First-principles data

Al(CH3)3Cl + CoCl → Al(CH3)2Cl + Co(CH3)Cl reaction with all species adsorbed on Al/Co-terminated CoAl(110) / r2SCAN+rVV10//rev-vdW-DF2 (remark: the same calculation in rev-vdW-DF2 missed its lab check; the energy of spin polarization is rev-vdW-DF2's; the program warned about an electronic state; the path may rise further; only an estimate, as no saddle converged; the slab's lower magnetic state isn't used) / activation barrier from the separately adsorbed reactants 0.77 eV
NaCl-type YAs, r2SCAN structure / PBEsol + Boltzmann transport with a constant mean free path (remark: not checked against measurements) / transverse orbital magnetoresistance Δρ/ρ (averaged over three axes, with field times mean free path at 100 T nm) 1.6 % / transverse orbital magnetoresistance Δρ/ρ (averaged over three axes, with field times mean free path at 1000 T nm) 85 % / longitudinal orbital magnetoresistance Δρ/ρ (averaged over three axes, with field times mean free path at 100 T nm) 0.11 % / longitudinal orbital magnetoresistance Δρ/ρ (averaged over three axes, with field times mean free path at 1000 T nm) 1.8 %
gas-phase dissociative electron attachment e⁻ + Rh(Me-amd)(CO) → Rh(CO)⁻ + Me-amd, Me-amd: N,N'-dimethylacetamidinato / r2SCAN-D4//ωB97X-D3(BJ) (remark: not checked against measurements) / thermochemical threshold energy at 0 K 1.84 eV
polar dissociation of an isolated SiCl2(OH) molecule to SiCl2⁺ and OH⁻ by electron impact / ωB97M-V//ωB97X-D3(BJ) (remark: not checked against measurements) / thermochemical threshold energy at 0 K 11.31 eV
gaseous TaF5(OH2), name: aquapentafluorotantalum / ωB97X-D3(BJ) / zero-point energy 0.999 eV
substitutional Au on the W site in freestanding 2H-WSe2 monolayer / HSE06 hybrid DFT (remark: such sites, shapes and spins missed their lab check) / Bader charge of the Au atom (charge -1) 0.04 e / net spin moment (charge -2) 1 μB / distance from the Au atom to its nearest neighbour, Se (charge -2) 2.45 Å / Bader charge of the Au atom (charge -2) 0.05 e
Ir(111) with one fcc-bound O atom per four top-layer Ir atoms (2×2 periodicity), C atom (bonded to 3 H and N; one of 3 alike) of intact adsorbed NMe3, coverage 0.98 per nm² / PBEsol ΔSCF on r2SCAN+rVV10 geometries (remark: not checked against measurements) / core-level C 1s binding-energy shift (relative to C bonded to 3 H and N in gaseous NMe3, after adding the adsorbate-free surface's work function) -0.50 eV
O vacancy occupied by two H in amorphous Ga-Zn oxide with Ga:Zn = 5:1, 8 sampled sites that can trap electrons, Fermi level at the conduction band minimum / HISS (remark: a learned potential made the glass; not checked against measurements) / share of sites whose stable charge is 0 100 %
cubic MgO (#225), Na dopant on a Mg site / r2SCAN with HSE06 band edges + a polaron self-interaction correction (remark: the host's gap may be too narrow; this method missed its lab check) / transition level above valence band (0/-1) 1.17 eV / transition level below conduction band (0/-1) 5.37 eV
a-Si3N4 surface bearing 4.3 NH2 groups and 4.3 NH groups per nm², reaction Ru(chd)(CO)3 → Ru(chd)(CO)2* + CO (Ru(chd)(CO)3 = tricarbonyl(1,3-cyclohexadiene)ruthenium) at a full inhibitor layer of acetic acid (bound by AcOH + NH2* → C2H3O2* + NH3; 4.3 per nm²), less one molecule per cell,, 1.16 nm² cell, gas at 10 Pa / transition-state theory on rev-vdW-DF2//r2SCAN+rVV10 (remark: not checked against measurements; its edge-sharing tetrahedra may be unusually reactive; one patch of a glass that a learned potential made; the slab has a lower form; with estimated vibrations) / Arrhenius activation energy of desorption of the gaseous product (250 °C) 0.18 eV / log10 of the rate constant of desorption of the gaseous product in s⁻¹ (250 °C) 12.3
dissociation of adsorbed B2 to 2 adsorbed B atoms on the Si termination of PtSi(011) (cell with b < a < c) / rev-vdW-DF2 (remark: the saddle has no imaginary mode on a rigid slab; the barrier may be too low, as DFT didn't follow the whole path) / B-B distance in the transition state (breaking bond) 2.40 Å / net Bader charge on the adsorbate in the transition state -1.14 e / zero-point correction to the forward barrier -0.02 eV
amorphous HfO2 with 6.7 OH per nm², Si atom (bonded to O and 3 C) of intact adsorbed SiMe3(OMe), coverage 0.84 per nm² / r2SCAN ΔSCF on r2SCAN+rVV10 geometries (remark: its lab check passed, but had no case like this; one small patch, and a learned potential made the glass) / core-level Si 2p3/2 binding energy (from the vacuum level of the adsorbate-free surface, calibrated to one measured line) 105.90 eV
the gas-phase reaction AlMe2(OiPr) + H2O → AlMe(OH)(OiPr) + CH4 / PBE0-D3(BJ) (remark: not checked against measurements) / reaction enthalpy at 298 K -131.5 kJ/mol / reaction entropy at 298 K and 1 bar -25 J/(mol K)
cleavage of the SiHI–I bond in gas-phase SiHI2 / B2GP-PLYP-D3(BJ)//ωB97X-D3(BJ) (remark: not checked against measurements) / bond dissociation energy at 0 K 1.97 eV
gadolinium- and fluorine-doped Hf0.5Zr0.5O2 in the nonpolar Pbcn o-phase (3.12% of cation sites and 1.56% of anion sites, respectively), stress-free, one quasi-random Zr16Hf15GdO63F cell / r2SCAN meta-GGA (remark: not checked against measurements) / energy relative to the polar Pca21 phase 52.1 meV per formula unit
BH2OH adsorbed on Mo(111) / rev-vdW-DF2 (remark: this method missed its lab check) / adsorption energy (negative if bound) -1.91 eV / formation energy (against BH3(g), H2O(g) and H2(g)) -3.35 eV
polar o-phase of Hf0.5Zr0.5O2 (Pca2₁), (011) film at -2% biaxial strain, one quasi-random Hf16Zr16O64 cell, single domain, axis 1 the long one and 3 along the polarization as counted from fluorite / r2SCAN meta-GGA (remark: not checked against measurements) / elastic constant C44 91 GPa / elastic constant C55 99 GPa / elastic constant C66 141 GPa
monoclinic InGaZnO4 (#10), defect pair of a Mg dopant on a Zn site and antisite Zn on the Ga sublattice, Ga and Zn ordered in rows, charge -1, atom: Zn with 5 O at 1.98 to 2.34 Å, part of the defect / r2SCAN ΔSCF (remark: such values missed their lab check, which had only other elements) / core-level Zn 2p binding-energy shift (relative to the perfect crystal) -0.53 eV / initial-state part of the Zn 2p shift (relative to the perfect crystal) -0.53 eV / final-state (screening) part of the Zn 2p shift (relative to the perfect crystal) 0.00 eV
perovskite CaTiO3 with 2 Zr for Ti in 8 formula units, one quasi-random cell, stress-free, space group P1, pseudocubic axes a ≤ b ≤ c / GGA-PBEsol (remark: the same calculation in PBEsol on the r2SCAN+rVV10 structure missed its lab check; functionals give different space groups) / optical permittivity along a 5.73 / optical permittivity along b 5.65 / optical permittivity along c 5.52
C_Si in ZrSi2(021) (Si termination, depth 5.6 Å), axes c < a < b / r2SCAN+rVV10 on rescaled rev-vdW-DF2 geometries (remark: the same calculation in rev-vdW-DF2 missed its lab check on pure metals) / substitution energy (C taken from gaseous CH4 minus 2 H2, Si returned to solid Si) 3.08 eV
third saddle point along the reaction coordinate for Ga–O cleavage by HF2⁻ in water (Ga2O3 modeled as a GaF2(H2O)-OGa(OH)2(H2O) cluster), 3 further explicit waters, etchant at 1 mol/L, a path on which the metal first binds the new group; at this point: Ga-O breaks / B3LYP-D4/C-PCM / Ga-O distance (bond to the leaving group) 3.015 Å / magnitude of the imaginary frequency 77 cm-1
c-Si, defect pair of substitutional Ge and interstitial Na, charge +1, atom: Ge with 4 Si at 2.35 to 2.48 Å and 1 Na at 2.51 Å, part of the defect / HSE06 ΔSCF on r2SCAN geometries (remark: such values missed their lab check; one k-point can split like atoms by about 0.3 eV) / core-level Ge 2p binding-energy shift (relative to Ge on Si's site at charge 0) 0.52 eV
formation of the CCl2Br⁺/Br⁻ ion pair in electron collisions with free CCl2Br2 molecules / B2GP-PLYP-D3(BJ)//ωB97X-D3(BJ) (remark: not checked against measurements) / thermochemical threshold energy at 0 K 6.88 eV
clean W(110) surface, reaction HfCp(NMe2)3 → C11H22HfN3* + H* (by C-H scission; HfCp(NMe2)3 = (cyclopentadienyl)tris(dimethylamido)hafnium) at a full inhibitor layer of iodoethane (bound by EtI → C2H4* + I* + ½ H2; 2.7 per nm²), 1.48 nm² cell, gas at 10 Pa / transition-state theory on r2SCAN+rVV10 (remark: not checked against measurements; a product has no bond to the surface, and might desorb; an unconfirmed saddle; the inhibitors move aside, over an unknown barrier; with estimated vibrations) / log10 of the reverse rate constant in s⁻¹ (250 °C) 8.6
self-trapped holes (a peroxide at charge +2) in amorphous In-Ga-Zn oxide (In:Ga:Zn = 2:1:1), on atoms within a few Å of an O site at the top of the valence band, originally bonded to Ga at 1.94 Å, Zn at 1.95 Å, In at 2.06 Å / r2SCAN meta-GGA (remark: a learned potential made the glass; not checked against measurements, and a related check on crystals missed; one site in one model) / transition level below conduction band (+2/0) 1.19 eV / transition level above valence band (+2/0) 0.20 eV
gaseous AcOEt, name: ethyl acetate / binary-encounter-Bethe (BEB) theory on Hartree-Fock orbitals with an ωB97M-V threshold (remark: not checked against measurements) / electron energy at the peak of the ionization cross section 86 eV
ligand-exchange channel of the gas-phase TiF4 + SiH3N(CH3)2 reaction leading to Ti(N(CH3)2)F3 + SiH3F / ωB97X-D3(BJ) / Ti-F distance (reacting bond in the first reactant) 1.74 Å / Ti-F Mayer bond order (reacting bond in the first reactant) 0.98 / Hirshfeld charge on the Ti in the first reactant 0.84 e / Si-N distance (reacting bond in the second reactant) 1.72 Å / Si-N Mayer bond order (reacting bond in the second reactant) 1.11 / Hirshfeld charge on the Si in the second reactant 0.34 e
dissociation of cyclo[CH(SiI)CHCHCHCH]* into cyclo[CH(Si)CHCHCHCH]* and I* on the Si-terminated (112) surface of tetragonal MoSi2 / r2SCAN+rVV10//rev-vdW-DF2 (remark: not checked against measurements) / reaction energy (each species adsorbed separately) -0.01 eV
amorphous Ga-Zn oxide (Ga:Zn = 1:1), O atom (bonded to 3 Ga; 3.23 Å from the defect) at an O vacancy (charge 0; the missing O was bonded to 2 Ga and 1 Zn; nearest metals Ga at 1.4 Å, Zn at 1.8 Å, Ga at 2.1 Å, Ga at 3.3 Å and Zn at 3.3 Å) / LAK on r2SCAN geometries (remark: such values missed their lab check; a learned potential made the glass) / quadrupole coupling C_Q of ¹⁷O 5.09 MHz
reactant complex of the gas-phase reaction HfCpCl3 + Si(OH)(OSiH3)3 → Hf(OSi(OSiH3)3)CpCl2 + HCl, singlet; second reactant: a molecular model of a lone silanol; surface modeled: silica / PBE0-D3(BJ)//ωB97X-D3(BJ) (remark: not checked against measurements) / enthalpy at 298 K relative to the separated reactants -58.1 kJ/mol
(Mg, O)-codoped rock-salt GaN with 2.08% of the cations replaced by Mg and 2.08% of the anions by O, stress-free, one quasi-random Ga47MgN47O cell / HSE06 on r2SCAN+rVV10 geometries (remark: this method missed its lab check) / calculated band gap (counting any defect levels) 2.02 eV
non-crystalline In-Zn oxide of metal composition In:Zn = 1:2, random atom, defect-free / r2SCAN ΔSCF (remark: not checked against measurements; a learned potential made the glass) / core-level Zn 2p binding-energy shift (relative to its element's mean in the defect-free film, lowest of 4 sites) -0.12 eV / core-level Zn 2p binding-energy shift (relative to its element's mean in the defect-free film, highest of 4 sites) 0.66 eV / scatter (1σ) of the core-level Zn 2p binding-energy shift (over 4 sites) 0.34 eV